Calculated properties

4H-SiC(112̄0) surface covered with nitrided SiO₂, C atom (bonded to 1 C at 1.65 Å and 3 Si at 1.92 to 1.94 Å; bonded to the added C; 3.8 Å into the 4H-SiC from the interface) at C on Si's site (charge 0; 3.7 Å into the 4H-SiC from the interface) in a stack | HSE06 ΔSCF (remark: atoms' shifts narrowly missed their lab check; one small model of the interface) | XPS binding-energy shift of C 1s from the same atom's defect-free value: 0.68 eV
lone Ag adatom on an octahedrally coordinated (1T) ZrS₂ monolayer | DFT-PBEsol (remark: the same calculation in r2SCAN+rVV10 missed its lab check on metal adatoms) | ΔE_ads from the free atom (negative = exothermic): -2.014 eV
argutite (GeO₂), (N_O + F_O) complex, charge +1, spin 1/2, about C2v symmetry, nucleus: Ge with 5 O at 1.86 to 1.88 Å and 1 N at 1.97 Å, 1.97 Å from the atom with the most spin | PBEsol on HSE06 geometries (remark: the isotropic part lacks core polarization) | isotropic hyperfine coupling A_iso of the ⁷³Ge nucleus: 11.6 MHz | ⁷³Ge dipolar hyperfine constant T (A∥ = a_iso + 2T): 0.30 MHz
outward diffusive transport of N at the mixed Si–Ti termination of Ti₅Si₃(0001), N coverage 10.4 atoms/nm² (5 per cell), most weakly bound atom moving from its most stable subsurface site (depth ≤ 2.15 Å) to its most stable surface site, the rest staying adsorbed | r2SCAN+rVV10 on rescaled rev-vdW-DF2 geometries (remark: not checked against measurements; the slab may have a lower magnetic state; metastable, as a structure with one of the layer's atoms under the surface lies lower; the highest saddle may be that of a move along the surface) | ZPE-uncorrected overall barrier: 3.39 eV
CH₃OH* dissociation to CH₃O* + H* on O/Mo(110) with 8.0 O atoms/nm², slab cell with a surface area of 1.12 nm² | harmonic transition-state theory on r2SCAN+rVV10//rev-vdW-DF2 (remark: the same calculation in rev-vdW-DF2 missed its lab check on clean surfaces' barriers; any barrier to entering the layer is left out) | log10 of the reactive sticking coefficient at 300 °C, neglecting site blocking by the layer: 0.0
Mg substituting for Ir at the Σ3 (112)[11̄0] symmetric tilt grain boundary in IrAl with the CsCl structure, 1 solute atom per 0.88 nm² | DFT-PBEsol (remark: not checked against measurements) | minimum segregation energy over all sites, relative to a substitutional site in bulk IrAl (negative if bound): -0.83 eV
Ti2AlN [P63/mmc], V migration by the interstitial mechanism | RPBE on r2SCAN geometries | transition-state vanadium magnetic moment: 0.51 μ_B
a-SiO₂ (4.1 OH/nm²), band of the Si-O stretch of OH bonded to Si (mixed with the motion of the slab's own bonds; the lower in wavenumber of 2 such; 4 modes per cell) at the reacting site before the step O-H* + SiMe3(OEt) → O-SiMe2(OEt)* + CH4, 1.5 nm² per periodic cell | rev-vdW-DF2 (remark: such values missed their lab check in r2SCAN+rVV10; one small patch, and a learned potential made the glass) | intensity-weighted ⟨ν̃_harm⟩: 935 1/cm
w-InN, point defect Y_In, with 1 × 10²⁰ cm⁻³ of charge-neutral defects | PBEsol (partly with r2SCAN force constants) + T-matrix and Boltzmann transport (remark: the same calculation in r2SCAN missed its lab check; the host's gap nearly or wholly closes in this functional) | mean phonon scattering rate at 0.5 THz due solely to defect-induced IFC changes: 0.020 ns⁻¹ | mean phonon scattering rate at 1 THz due solely to defect-induced IFC changes: 0.29 ns⁻¹ | mean phonon scattering rate at 1.5 THz due solely to defect-induced IFC changes: 1.4 ns⁻¹ | mean phonon scattering rate at 2 THz due solely to defect-induced IFC changes: 5.2 ns⁻¹ | mean phonon scattering rate at 3 THz due solely to defect-induced IFC changes: 6.6 ns⁻¹ | mean phonon scattering rate at 4 THz due solely to defect-induced IFC changes: 5.1 ns⁻¹
2H-MoS₂ [P6₃/mmc], (O_S + F_S) complex, 2H polytype, at the measured lattice, charge -1, Cs symmetry, atom: the defect's F, with 2 Mo and 1 O as neighbours | DFT-r2SCAN | highest single-atom vibrational wavenumber with all other atoms frozen: 396 1/cm | ν̃_E (intermediate-stiffness axis, all other atoms fixed): 308 1/cm | single-atom vibrational frequency in the softest direction with all other atoms frozen: 246 1/cm
gas-phase ligand exchange Cu(dmap)2 + Al(CH3)3 → Cu(dmap)(CH3) + Al(dmap)(CH3)2, dmap: 1-dimethylamino-2-propoxide | transition-state theory with Eckart tunneling on ωB97M-V//ωB97X-D3(BJ) (remark: not checked against measurements; overstated, as the saddle lies below the reactants; the pair may be trapped as a complex) | log10 of the reaction efficiency k/k_coll at 100 °C in the high-pressure limit: -0.2 | log10 of the reaction efficiency k/k_coll at 200 °C in the high-pressure limit: -1.4 | log10 of the reaction efficiency k/k_coll at 300 °C in the high-pressure limit: -2.4 | log10 of the reaction efficiency k/k_coll at 400 °C in the high-pressure limit: -3.0
K on Ta's site in amorphous Ru37Ta37N26, mean over sites | RPBE on r2SCAN geometries (remark: not checked against measurements; a learned potential made the glass; only 1 site gave a value; sites were chosen for an easy hop of the host's atom) | vacancy-mediated migration barrier into an adjacent Ta vacancy: 0.23 eV | relative activation energy for vacancy hopping vs Ta (barrier difference less binding): -1.39 eV